TiTa2Ru6Al3 [P-3m1]; vdW-DF3-opt2 (remark: doubtful: it includes the strain energy of another functional's geometry); formation enthalpy -0.74 eV per atom
LiBa4Bi3O12 [Im-3m]; r²SCAN (remark: doubtful); orientationally averaged effective hole mass (harmonic average) 1.209 m_e
TiPo [P63/mmc], (10-10) surface, 12.9 Å film; PBEsol; E_vac − EF 3.94 eV
Sr2CdO3 [Immm], neutral antisite Cd on the Sr sublattice, 30 atoms per supercell, pure elements as reference; SevenNet-0 (machine-learned potential); formation energy E_f 3.50 eV
V4Fe5Al [P4/mmm], (110)-oriented surface, 8.0-Å-thick slab; PBEsol; γ_surf 2.65 J m-2
CaPd6As4 [P-6m2], P atom occupying an As lattice site (9-fold site), sublattice concentration 1/12; r²SCAN; lattice parameter a 7.366 Å; cell length c 3.927 Å; mean distance between the dopant and its 9 nearest neighbours 2.530 Å; lattice volume change on a per-atom basis -0.814 %
Mg2Cd3S4Te [R3m], (11-20)-oriented surface, 4.2-Å-thick slab; HSE06; electron affinity χ 3.28 eV
In2AlSb3 [P1], Ge substituting for Al, 1 in 6; PBEsol; mean density of states in a window of roughly ±0.4 eV centred on EF 0.403 states/eV per atom
Au8Al [C2/m], (100)-oriented surface, 8.8-Å-thick slab; PBEsol; mean nearest-neighbor separation 2.735 Å; slab thickness between the outermost nuclei 7.144 Å; closest atom–atom distance 2.664 Å
La8P3NTe4 [R-3m], neutral Te interstitial, 32-atom cell, from the pure elements; PET-OMAD-S (machine-learned potential); formation energy E_f -1.06 eV
Cr2Hf2C3 [P-1], Mn atom occupying a Cr lattice site, sublattice concentration 1/10; MACE-MPA-0 (machine-learned potential); ΔE_sub 0.10 eV
Li6S2Se [I4/mmm], (101) surface, 7.9 Å film; PBEsol; mean nearest-neighbor separation 2.427 Å; slab thickness between the outermost nuclei 7.208 Å; closest atom–atom distance 2.395 Å